Calculated properties

| Compound | Symmetry | Functional | Shear modulus [GPa] | Young modulus [GPa] |
|---|---|---|---|---|
| Sn2PdCa | Cmcm, orthorhombic | r²SCAN | 27 | 70.4 |
| Pb4Te3Se | P2/c, monoclinic | r2SCAN+rVV10 | 28 | 69 |